Simulation summary

* ordered LuSb0.5As0.5 (R-3m): GGA-PBEsol density of electronic states g(E) within roughly 0.4 eV on either side of the Fermi level 0.177 states/eV per atom
* Al2 In2 N1 P1 Sb2 (Pmm2), superlattice with 1/1 periodicity: MGGAC density of electronic states g(E) within roughly 0.4 eV on either side of the Fermi level 0.132 states/eV per atom
* ordered YCo2Si0.5Ge0.5 (Amm2), superlattice with 1/1 periodicity: GGA-PBEsol density of electronic states g(E) within roughly 0.4 eV on either side of the Fermi level 0.738 states/eV per atom, spin polarization near E_F -8.99 %, largest local spin magnetic moment μ_spin 0.296 μ_B
* ordered Sc2Sn0.5Ge0.5S (P2/m), superlattice with 1/1 periodicity: GGA-PBEsol density of electronic states g(E) within roughly 0.4 eV on either side of the Fermi level 0.603 states/eV per atom
* ordered LaZr0.5Ti0.5Si (P-4m2): GGA-PBEsol density of electronic states g(E) within roughly 0.4 eV on either side of the Fermi level 1.179 states/eV per atom
* V4 W1 (I4/m): r²SCAN density of electronic states g(E) within roughly 0.4 eV on either side of the Fermi level 1.337 states/eV per atom
* Co3 Ru1 Ta1 Ti1 (R3m): r²SCAN density of electronic states g(E) within roughly 0.4 eV on either side of the Fermi level 1.328 states/eV per atom
* Hf2 Sn1 (I4/mcm): LAK density of electronic states g(E) within roughly 0.4 eV on either side of the Fermi level 0.363 states/eV per atom
* Fe1 N4 Ru1 (P2/m), superlattice with 1/1 periodicity: LDA density of electronic states g(E) within roughly 0.4 eV on either side of the Fermi level 0.637 states/eV per atom, max. Γ phonon freq. (computed cell) 1078 cm^-1
* Pb1 Pt6 Sn1 (R-3m), superlattice with 2/2 periodicity: r²SCAN density of electronic states g(E) within roughly 0.4 eV on either side of the Fermi level 0.323 states/eV per atom
* Ge2 La1 Pt1 (Cmcm): optB86b-vdW density of electronic states g(E) within roughly 0.4 eV on either side of the Fermi level 0.397 states/eV per atom
* Sr2Ag2Pd2ZnGe3 (P-4m2), 1 + 1 superlattice: PBEsol+SOC density of electronic states g(E) within roughly 0.4 eV on either side of the Fermi level 0.446 states/eV per atom